DFT results

compound	system	method	remark	result
substitutional S on the Al site at the Σ7(321)[-111] symmetric tilt grain boundary in CsCl-type RuAl	1.0 solute atoms/nm²	PBEsol + Landauer transport	the same calculation in r2SCAN missed its lab check on pure metals' clean boundaries; may not be converged	excess specific resistance relative to the clean boundary -0.070 fΩ m²; AR 1.00 fΩ m²; average electron reflection coefficient 57.8 %; Landauer G/A 0.5773 ×10¹⁵ S/m²
interstitial H at the θ-CuAl2 (112)[1-10] symmetric tilt grain boundary	1.21 solute atoms/nm²	LAK + Landauer transport	the same calculation in r2SCAN missed its lab check on pure metals' clean boundaries; may include another fault beside the boundary; a lower structure may exist; may not be converged	excess specific resistance relative to the clean boundary 0.059 fΩ m²; AR 0.671 fΩ m²; average electron reflection coefficient 39.6 %; Landauer G/A 0.5890 ×10¹⁵ S/m²
interstitial O at the asymmetric 35.4° grain boundary (1 -4 1)/(-11 -4 5) (Σ27) in bcc Mo	site ranked 2 of 87 from the most stable by a learned potential, 0.79 solute atoms per nm²	r2SCAN + Landauer transport	this method missed its lab check on pure metals' clean boundaries; the solute changed the boundary's structure	excess specific resistance relative to the clean boundary 0.051 fΩ m²; AR 0.996 fΩ m²; electron reflection coefficient R (mean), (1 -4 1) side incidence 55.2 %; electron reflection coefficient R (mean), (-11 -4 5) side incidence 54.5 %; Landauer G/A 0.5508 ×10¹⁵ S/m²
O at the symmetric Σ11 (113)[1-10] tilt GB in face-centered cubic Cu	solute in interstitial positions, 3.14 per nm² of boundary area	PBEsol + Landauer transport	the same calculation in r2SCAN missed its lab check on pure metals' clean boundaries; may not be converged	excess specific resistance relative to the clean boundary 0.292 fΩ m²; AR 0.357 fΩ m²; average electron reflection coefficient 28.8 %; Landauer G/A 0.8084 ×10¹⁵ S/m²